Computed values

| crystal | space group | case | theory | unit cell dimension a [Å] | cell parameter along the b axis [Å] | c [Å] | doped-site bond distance d_avg, averaged over the 4 nearest neighbours [Å] | relative variation of the volume per atom [%] |
|---|---|---|---|---|---|---|---|---|
| Zn5CdS5Se | Cm | As_S (site 1 of 5), 1 of 15 replaced | r²SCAN | 6.727 | 3.884 | 19.53 | 2.510 | 0.600 |